Calculated properties

Task: estimate the PBEsol result for iron incorporated on the platinum sublattice (FePt) in tetragonal Pt$_2$CuAl$_2$ in P4/mbm (1/12 substitution).
Answer: ΔE$_{sub}$ 1.75 eV

Q: What does HSE06 give for the (001) orthorhombic LaIrIn$_2$ surface in Cmcm (d$_{slab}$ = 12.2 Å)?
A: The DOS within ~0.2 eV of E$_F$ is 0.493 states/eV per atom.

Task: estimate the HSE06 result for the (100) monoclinic Hf$_2$CoAu surface in P2$_1$/m (d$_{slab}$ = 10.0 Å).
Answer: DOS within ~0.2 eV of E$_F$ 0.659 states/eV per atom

Q: What does PBEsol give for the (110) surface of MgCuP in F-43m (8.2 Å film)?
A: The theoretical electronic band gap is 0.23 eV.